Calculated properties

Task: estimate the B1WC result for MgAg₂GeSe₄ (I-4, no. 82).
Answer: volume 25.1 Å³ per atom

Task: estimate the HISS result for Pb₄CdS₃Se₂ (I4mm, no. 107) (+2.25% biaxial strain in the (110) plane).
Answer: volume 27.5 Å³ per atom

Task: estimate the AM05 result for Hf₂Ti₃Mn (R-3m, no. 166).
Answer: volume 16.8 Å³ per atom

Q: What does r2SCAN meta-GGA give for ordered Sr₀.₅Ca₀.₅HfN₂ (P4mm, no. 99) (+0.8% biaxial strain in the (001) plane)?
A: The volume is 16.3 Å³ per atom.

Task: estimate the r²SCAN+D4 result for Ag₃SO₄F (P-43m, no. 215) (-2% uniaxial strain along [110]).
Answer: volume 13.6 Å³ per atom

Q: What does PET-OMat-S (machine-learned potential) give for TaRuAl (Imma, no. 74)?
A: The volume is 15.4 Å³ per atom.

Q: What does DFT (PBEsol) give for ordered Hg₀.₂₅Zn₀.₇₅Se₀.₅Te₀.₅ (P3m1, no. 156)?
A: The volume is 26.6 Å³ per atom.

Task: estimate the HSE06+D3(BJ) result for ordered In₀.₅Ga₀.₅S₀.₂₅Te₀.₇₅ (P3m1, no. 156) (+1.5% biaxial strain in the (0001) plane).
Answer: volume 29.6 Å³ per atom